First-principles data

- Y4As3 (R-3m): rev-vdW-DF2 ρ 5.23 g/cm^3, formation energy with respect to competing phases 52 meV atom⁻¹, Fermi-level density of states 0.36 per eV per atom
- Ba4SnO6 (R-3c): r2SCAN ρ 6.36 g/cm^3, formation energy with respect to competing phases 32 meV atom⁻¹, cohesive energy 5.22 eV per atom
- PdTi3Se6 (R-3): r²SCAN+rVV10 ρ 5.92 g/cm^3, formation energy with respect to competing phases 4 meV atom⁻¹, cohesive energy 4.72 eV per atom, Fermi-level density of states 0.32 per eV per atom
- YSc2S3 (P-3m1): r2SCAN ρ 4.05 g/cm^3, formation energy with respect to competing phases 22 meV atom⁻¹, cohesive energy 5.64 eV per atom, Fermi-level density of states 0.49 per eV per atom
- La5Mo2O12 (C2): r²SCAN+U ρ 6.07 g/cm^3, formation energy with respect to competing phases -3 meV atom⁻¹
- Sr2ScSbO6 (P21/c): r²SCAN+rVV10 ρ 5.63 g/cm^3, formation energy with respect to competing phases -101 meV atom⁻¹, cohesive energy 5.84 eV per atom [experiment: Sr2ScSbO6 (tetragonal): density = 5.49 g/cm³]
- Pt3Cd2In2 (R-3m): r2SCAN ρ 12.87 g/cm^3, formation energy with respect to competing phases 24 meV atom⁻¹, cohesive energy 3.92 eV per atom, Fermi-level density of states 0.23 per eV per atom
- In2AlAs3 (I-4m2): r²SCAN+rVV10 ρ 5.09 g/cm^3, formation energy with respect to competing phases 13 meV atom⁻¹, cohesive energy 3.47 eV per atom
- Li2HgPb (F-43m): r²SCAN+rVV10 ρ 8.56 g/cm^3, cohesive energy 2.06 eV per atom, Fermi-level density of states 0.113 per eV per atom
- Ca3PtIn3Ge2 (P-62m): r2SCAN ρ 6.49 g/cm^3, formation energy with respect to competing phases -29 meV atom⁻¹, cohesive energy 3.75 eV per atom, Fermi-level density of states 0.25 per eV per atom
- normal spinel Mg2TiO4: r²SCAN+U ρ 3.62 g/cm^3, formation energy with respect to competing phases 5 meV atom⁻¹ [experiment: density = 3.52 g/cm³ (single crystal, synthetic octahedral crystals, specific gravity)]
- InSbSe (C2/m): r2SCAN ρ 5.54 g/cm^3, formation energy with respect to competing phases 121 meV atom⁻¹, cohesive energy 2.82 eV per atom
- HfTiN2 (P4/mmm): r2SCAN ρ 9.90 g/cm^3, formation energy with respect to competing phases 46 meV atom⁻¹, cohesive energy 7.07 eV per atom, Fermi-level density of states 0.40 per eV per atom
- LaScCu2Si2 (P-3m1): r2SCAN ρ 5.52 g/cm^3, formation energy with respect to competing phases -10 meV atom⁻¹, Fermi-level density of states 0.34 per eV per atom
- Hf4TiC5 (R-3m): r2SCAN ρ 11.34 g/cm^3, formation energy with respect to competing phases 29 meV atom⁻¹, cohesive energy 7.86 eV per atom, Fermi-level density of states 0.12 per eV per atom
- Ce5Ga2Ge (I4/mcm): r2SCAN ρ 7.05 g/cm^3, formation energy with respect to competing phases 13 meV atom⁻¹, cohesive energy 4.25 eV per atom, Fermi-level density of states 1.22 per eV per atom